Computed values

Compound; Symmetry; Functional; Remark; net magnetic moment μ [Bohr magnetons per atom]
InGe3O3N3; P-31m; HSE06 hybrid DFT; -; 0.00
CaCu2S4Si; No. 121; r2SCAN+rVV10; -; 0.00
SiTi3; No. 221; r2SCAN meta-GGA; -; 0.00
Cl6GdLa17O24; No. 1; r2SCAN meta-GGA; the magnetic order is undecided; 0.15
La4N4OY; No. 8; r2SCAN+rVV10; -; 0.00
BCHfTi; No. 63; r2SCAN meta-GGA; -; 0.00
O28Ti5V7; No. 146; r2SCAN+U; the magnetic order is undecided; 0.03
Nb4Rh17Te4; C222; r2SCAN meta-GGA; -; 0.00
BaPb3S4; Pm-3m; r2SCAN+rVV10; -; 0.00
B3Hf2Tl3Zr2; No. 156; r2SCAN meta-GGA; -; 0.00
Ga2NV3; No. 213; r2SCAN meta-GGA; -; 0.00
NaMg6AlGe3O13(OH)F; P-1; r2SCAN meta-GGA; -; 0.00
Ir2MgNb2Zn3; No. 122; r2SCAN meta-GGA; -; 0.00
CsGe2Ta8Te8; No. 89; r2SCAN+rVV10; -; 0.00
Al5Bi6IrO36Te6; No. 150; r2SCAN meta-GGA; -; 0.00
O10Ru3Sr2; No. 1; r2SCAN meta-GGA; the magnetic order is undecided; 0.13